BaMg2Bi2 (P-3m1, #164), [0001] axis strained uniaxially by +2.4%
functional: PET-OMat-S (machine-learned potential)
energy difference ΔE with respect to the unstrained lattice: 2.752 meV per atom
uniaxial stress (+ tensile, − compressive): 1.059 GPa

Si3Ge2Sn (P3m1, #156), under biaxial strain of -2.4% in the (10-10) plane
functional: GFN1-xTB (tight binding)
energy difference ΔE with respect to the unstrained lattice: 11.56 meV per atom
direction-averaged in-plane stress σip (positive for tension): -3.214 GPa